Calculated properties

| formula | space group | system | functional | remark | result |
|---|---|---|---|---|---|
| the gas-phase reaction Ta(O)Et3 → Ta(O)Et2 + Et | - | - | a collision-limit estimate on r2SCAN-D4//PBE0-D3(BJ) | not checked against measurements | maximum possible log10 k∞ at 200 °C, k∞ in s⁻¹ -12.4; maximum possible log10 k∞ at 300 °C, k∞ in s⁻¹ -6.9; maximum possible log10 k∞ at 400 °C, k∞ in s⁻¹ -3.0 |
| cleavage of the Ge–Ge bond in the Ge cluster model Ge(GeH₃)₃-GeH₃ by aqueous OH⁻ | - | with 3 extra water molecules treated explicitly, 1 mol L⁻¹ etchant, direct pathway involving no adduct | B3LYP-D4/C-PCM | this method missed its lab check; ωB97M-V's barriers for Ge and SiGe are far above those from measured etch rates | free-energy increase ΔG at 25 °C between the two states identified by ωB97M-V as setting the barrier 121.0 kJ mol⁻¹ |
| monoclinic As₂Se₃ | C2/m, #12 | Wᵢ defect, chemical potentials referenced to the elemental phases | rev-vdW-DF2 with HSE06 band edges | a lower state may be missing; not checked against measurements | defect formation energy with EF halfway between the VBM and CBM 1.84 eV; preferred defect charge q with the electron chemical potential at mid-gap 2 e |
| hydroxylated α-Al₂O₃(0001) slab bearing 15.3 bridging OH per square nanometer of surface | - | band of the bend of OH bonded to two Al (the 3rd highest in wavenumber of 4 such; 2 modes per cell) at the reacting site after the step O-H* + MoOCl4 → O-MoOCl3* + HCl, cell area 1.4 nm² | r2SCAN+rVV10 | not checked against measurements; the product may have lower forms; less sure, as it couples to atoms that were held | infrared intensity per cell for polarization perpendicular to the surface 37 km/mol |
| InGaZnO₄ with an amorphous structure | - | O atom (bonded to 3 Ga; 3.64 Å from the defect) at interstitial H (charge +1; as a hydroxyl; nearest metals Zn at 2.5 Å, Ga at 2.5 Å, In at 2.6 Å, In at 3.4 Å and In at 3.4 Å) | LAK on r2SCAN geometries | such values missed their lab check; a learned potential made the glass | ¹⁷O C_Q 4.52 MHz |
| clean Si(001)-(2×1) under +1.5% biaxial strain | - | reaction C (adatom) + Si (top layer) → C (top layer) + Si (adatom) (incorporation of an adatom), 2.44 nm² surface cell | r2SCAN+rVV10 | a bare dimer is flat rather than buckled in some state; on this stretched face a flat dimer may be lower | d_avg(C–host) for the C adatom's bonds 1.82 angstrom; d_avg(C–host) for the bonds of top-layer C 1.86 angstrom |
| dissociation of gaseous Pt(C₂H₄)(CO)₂⁻ into Pt(CO)₂⁻ and C₂H₄ | - | - | ωB97M-V//ωB97X-D3(BJ) | not checked against measurements | ΔE_diss(0 K) 0.60 eV |
| layered hexagonal (held flat) AlN with Be on 12.5% of the cation sites and Si on 12.5% of the cation sites | - | stress-free, one quasi-random Al36Be6Si6N48 cell | HSE06 on r2SCAN+rVV10 geometries | this method missed its lab check | calculated band gap (counting any defect levels) 4.19 eV |
| dried amorphous SiO2, with strained, exposed Si and 1.4 free OH per nm² | - | surface Si atom (bonded to 3 O, and to Br of the adsorbate; 1.1 Å below the adsorbate-free surface's top heavy atom) beside reacted HfBr4 (split into Br3Hf (on O and Si) and Br (on Si)), coverage 0.69 per nm² | r2SCAN+rVV10 | one small patch, and a learned potential made the glass; the surface is metastable, as it has a lower form; other products may be lower | Si-O bond length (min) 1.60 angstrom; largest bonded Si–O distance 1.63 angstrom; Si–Br(ads) bond length 2.20 angstrom |
| gas-phase dissociative ionization e⁻ + Ge(allyl)Cl3 → GeCl3 + allyl⁺ + 2 e⁻ | - | - | ωB97M-V//ωB97X-D3(BJ) | not checked against measurements | thermochemical threshold at 0 K 10.67 eV |
| the second intermediate in the aqueous cleavage of the Si-O bond of Si(OSiH3)(OH)2-OSiH3 (a cluster model of SiO2) by acid hydrolysis with H3O⁺ | - | 3 further explicit waters, etchant at 1 mol/L, associative path; at this point: adduct | ωB97M-V/SMD//B3LYP-D4 | - | WBI of the Si–O bond to the leaving group 0.38; IAO partial charge of the central Si 1.89 e; IAO charge on the leaving O -0.84 e |
| a free-standing (100) film of 4 cation layers cut from polar orthorhombic (Pca21) ZrO2 | - | polar axis c, in-plane lattice relaxed, with areas as cut, bare | r2SCAN+rVV10 | this method missed its lab check | percent change in the distance between cation planes 1 and 2 with respect to the bulk (counting from the side with the higher vacuum level) -4.2 %; percent change in the distance between cation planes 2 and 3 with respect to the bulk (counting from the side with the higher vacuum level) 1.8 %; percent change in the distance between cation planes 3 and 4 with respect to the bulk (counting from the side with the higher vacuum level) -1.4 % |
| first transition state in the aqueous cleavage of the Si-C bond of SiF3-CH3 (a cluster model of a low-k organosilicate) by water | - | 1 further explicit water, in pure water, associative path; at this point: 2 Si-O bonds form | ωB97M-V/SMD//B3LYP-D4 | - | WBI of the Si–C bond to the leaving group 0.81; IAO partial charge of the central Si 1.90 e; IAO charge on the leaving C -0.92 e |
| zinc blende Al0.67Sc0.33N with Mg on 2.08% of the cation sites and Hf on 2.08% of the cation sites | - | stress-free, one quasi-random Al30Sc16HfMgN48 cell | DFT-PBEsol | not checked against measurements | lattice constant a 4.551 angstrom |
| loss of one H atom from adsorbed CH₃N(CH)CH₂ to the Ir(111) surface, leaving CH₃N(C)CH₂* and H* | - | - | rev-vdW-DF2 | - | transition-state C–H bond length for the bond being broken 1.47 angstrom; ν_imag of the transition state (magnitude, slab frozen) 851 cm⁻¹; transition-state net Bader charge of the adsorbate -0.27 e; ΔZPE‡ (forward) -0.14 eV |
| gas-phase reaction GeI4 + H2O → GeI3(OH) + HI | - | - | ωB97M-V//PBE0-D3(BJ) | not checked against measurements; the barrier from the reactants' complex may be much higher | ΔH^‡ at 298 K for one step, referenced to isolated reactants 98.9 kJ mol⁻¹; GTS − ΣG(separated reactants) at 298 K and 1 bar, one step 140 kJ mol⁻¹; GTS − ΣG(separated reactants) at 500 K and 1 bar, one step 168 kJ mol⁻¹; GTS − ΣG(separated reactants) at 700 K and 1 bar, one step 197 kJ mol⁻¹ |
| amorphous Ga-Zn-O with Ga:Zn = 5:1 | - | Zn atom (bonded to 4 O; to 5 O without the defect; 3.80 Å from the defect) at an O vacancy (charge 0; the missing O was bonded to 3 Ga; nearest metals Ga at 1.6 Å, Ga at 1.6 Å, Ga at 2.3 Å, Ga at 3.3 Å and Ga at 3.7 Å) | HSE06 on r2SCAN geometries | such values missed their lab check; a learned potential made the glass; the sign means little, as η is near 1 | ⁶⁷Zn C_Q -28.3 MHz |
| cubic Nb | Im-3m, #229 | W_Nb defect | PBEsol on r2SCAN geometries | not checked against measurements | E_sol(W) vs. bulk W -0.07 eV |
| MoCl₂ adsorbed on Mo(110) with an Cl precoverage of 7.1 nm⁻² | - | surface cell area 1.12 nm² | rev-vdW-DF2 | this method missed its lab check on clean surfaces; the layer rearranges into a higher form than its reference, and a lower one may exist | formation energy w.r.t. Mo(s) + HCl(g) + H₂(g) -1.05 eV; ΔE_ads relative to the clean surface (positive = weaker adsorption) 1.86 eV |
| amorphous In-Ga-Zn oxide (In:Ga:Zn = 1:3:6) | - | Zn atom (bonded to 4 O; 3.88 Å from the defect) at interstitial H (charge -1; as H on metal; nearest metals Zn at 1.6 Å, Zn at 1.6 Å, In at 2.7 Å, Zn at 3.1 Å and Zn at 3.2 Å) | LAK on r2SCAN geometries | such values missed their lab check; a learned potential made the glass; usually not the lowest form at this charge; includes a lasting rearrangement of the glass | ⁶⁷Zn C_Q -22.8 MHz |
| Pca2₁ HfO₂ with Sc on 3.12% and Nb on 3.12% of the cation sites | - | at zero stress, one Hf₃₀ScNbO₆₄ SQS realization, spatially uniform switching, roles of polar and spacer layers exchanged | r2SCAN+rVV10 | this method missed its lab check; another path to the same state is lower; real films switch at far lower fields | intrinsic coercive field from the maximum slope of the switching path, forward 16.2 MV/cm; Ec,int from the path's maximum slope, backward direction 16.2 MV/cm |
| gaseous CoCl2(OH) | - | name: dichloro(hydroxo)cobalt | ωB97M-V//ωB97X-D3(BJ) | not checked against measurements; not a one-electron transition, so may not be a spectrum's first strong band | anion vertical detachment energy 4.47 eV |
| the reaction RhCl(CO)* → RhCl* + CO* on Al/Rh-terminated RhAl(110) | - | - | harmonic transition-state theory on RPBE//rev-vdW-DF2 | - | log₁₀ of the forward rate constant kf (s⁻¹) at 200 °C 3.2; log₁₀ of the forward rate constant kf (s⁻¹) at 300 °C 5.0; log₁₀ of the forward rate constant kf (s⁻¹) at 400 °C 6.2; log10 of the reverse rate coefficient in s⁻¹ per surface site at 300 °C, for unit coverages of the reacting species 8.6 |
| reactant complex of the gas-phase oxidative addition CuCp + Si2H6 → Cu(SiH3)2Cp | - | singlet spin state | ωB97M-V//ωB97X-D3(BJ) | not checked against measurements | ΔH(298 K) relative to separated reactants -107.1 kJ mol⁻¹ |